Calculated properties

When Ba2ZnAl7 in P-4m2 is calculated with r2SCAN+SOC, the average DOS within approximately ±0.4 eV of the Fermi level is 0.281 states/eV per atom.
We ran HISS on a (11$\bar{2}$0) slab of Hf$_6$CN$_2$ in #162 (film thickness 5.6 Å) and found that its average DOS within approximately ±0.2 eV of the Fermi level is 0.809 states/eV per atom.
When the (100) surface of LaFeCN in P4/nmm (5.4 Å film) is calculated with r2SCAN+rVV10, the surface energy is 1.74 J/m2.
When a (11$\bar{2}$0) slab of RaCa$_2$As$_2$ in #164 (film thickness 9.7 Å) is calculated with SCAN (remark: doubtful: it includes the strain energy of another functional's geometry), the surface energy is 0.72 J/m2.
When Ga$_2$GeBi in #122 is calculated with DFT-PBEsol, the lattice constant a is 5.996 angstrom and the lattice parameter c is 11.98 angstrom.
When In$_2$GeSTe$_2$ in #156 is calculated with optPBE-vdW, the average DOS within approximately ±0.2 eV of the Fermi level is 0.438 states/eV per atom.
When SnSi$_6$C in #156 is calculated with SCAN (remark: doubtful), the average DOS within approximately ±0.4 eV of the Fermi level is 0.134 states/eV per atom.
When Cd substituting for In in InAl3N4 in Cmmm (1 in 4) is calculated with DFT (r2SCAN), the calculated widest band gap in the vicinity of the Fermi level is 3.436 eV and the calculated energy separation between the highest filled and lowest empty states is 0.000 eV.
When mercury sulfide in #59 is calculated with sX-LDA, the calculated electronic band gap is 0.62 eV. When HgS (cinnabar (alpha), P3121) is measured, the band gap is 2.1 eV (direct).
When CdZn$_4$Se$_2$Te$_3$ in #8 is calculated with Stillinger-Weber (force field), the minimum optical phonon frequency ω$_{min}$ at the Γ point (imaginary modes negative) is 54.25 1/cm.
We ran HISS on a (110) slab of Pt$_4$Au in #87 (film thickness 13.3 Å) (remark: doubtful: it includes the strain energy of another functional's geometry) and found that its surface energy is 2.08 J/m2.
When L12 TbTl$_3$ is calculated with DFT-PBEsol (remark: not the ground state), the lattice constant a is 4.683 angstrom, the mass per unit volume is 12.48 g cm⁻³, the average nearest-neighbor distance is 3.312 angstrom and the min. internuclear distance is 3.312 angstrom. Experimentally, TbTl3 (Pm-3m) has a = 4.679 Å (ordered Cu3Au type).